First-principles data

With r2SCAN+rVV10, we obtain for the reaction O-WCl4* + H2 → O-WHCl3* + HCl (co-reactant's ligand exchange; following O-H* + WCl5 → O-WCl4* + HCl; the grafted W is bonded to one O and one OH of the surface) on hydroxylated (101) surface of α-cristobalite SiO2, 4.9 OH nm⁻², all single silanols (1.63 nm² cell) a length of the new W-H bond in the product of 1.68 Å.